First-principles data

Calculations on the ligand-exchange pathway from Pt(CH₃)₂F₄ + Al(CH₃)₃ to Pt(CH₃)₃F₃ + Al(CH₃)₂F in the gas phase with CCSD(T)//ωB97X-D3(BJ) (remark: not checked against measurements; a species has a lower, rearranged form) yield an enthalpy change of the reaction at 298 K of -239.9 kJ mol⁻¹.